At the evGW0@r2SCAN level, Ti2Pt2GeSi in R3m shows a calculated Eg (direct) of 1.958 eV. At the DD-r2SCANH level, monoclinic Al2Si2O7 in C2/m, no. 12 (on the lattice of Sc2Si2O7) shows a calculated Eg (direct) of 7.561 eV. At the r2SCAN+D4 level, Mg2Cd3Se2Te3 in Imm2 (at 8 GPa) shows a calculated Eg (direct) of 1.942 eV. According to DFT-HSE06, cubic CdSrMgMoO6 in F-43m, no. 216 has a calculated Eg (direct) of 1.881 eV.